the RPA on a reaction (on r2SCAN's orbitals) run on Rh3Te8 (R-3), reaction: uptake_S finished: energy released on reaction with solid S (RPA) = 0.06 eV per S atom
the RPA on a reaction (on r2SCAN's orbitals) run on hexagonal Pd6Sn2Ge (P-62m, No. 189), reaction: uptake_S finished: energy released on reaction with solid S (RPA) = 0.29 eV per S atom